Calculated properties

[DD-PBE0 on HSE06 geometries] c-Si, Si–B defect pair (Siᵢ–B_Si), charge 0, spin 1/2, about Cs symmetry, nucleus: Si with 1 B at 1.98 Å and 3 Si at 2.36 to 2.53 Å, part of the defect, 1.98 Å from the atom with the most spin (remark: this charge is never the stable one): Voronoi spin population of the atom = 0.046 electrons
[r2SCAN on HSE06 geometries] alpha-quartz SiO₂ in P3₂21, no. 154, F–C defect pair (Fᵢ–C_O), charge 0, spin 1/2, about C1 symmetry, nucleus: Si with 3 O at 1.61 Å and 1 C at 1.82 Å, 1.82 Å from the atom with the most spin, mean of 2 alike: Voronoi spin population of the atom = 0.016 electrons